Calculated properties

optB88-vdW//rev-vdW-DF2 run on reaction Al(acac)Cl2* → AlCl2* + acac* on Al/Cu-terminated θ-CuAl2(101), acac: acetylacetonate (remark: this method puts whole depositions too far uphill) finished: reaction energy (each species adsorbed separately) = 0.44 eV
r2SCAN+rVV10 run on hydrogenated amorphous silicon carbon nitride (SiCN:H) with 21 at.% H (model composition Si46N32C26H28), reaction Si-H + HBr → Si-Br + H2 of one molecule with one Si-H bond, at one 1.49 Å bond picked as typical, with the attacked Si bonded to 1 H, 1 N and 2 C, and the leaving H to 1 Si, in the product (remark: the glass is a bond-switching model) finished: distance from the attacked Si to the molecule's Br = 2.22 Å